First-principles data

At the SevenNet-0 (machine-learned potential) level, CdSiSb2 (P4/mmm) shows a lowest ω_opt(Γ) (< 0 if imaginary) of -45.97 cm^-1.

At the DFT (PBEsol) level, HgF2 (Fm-3m) (at 2.5 GPa) shows a lowest ω_opt(Γ) (< 0 if imaginary) of 202.6 cm^-1 and a ne − no of 0.000.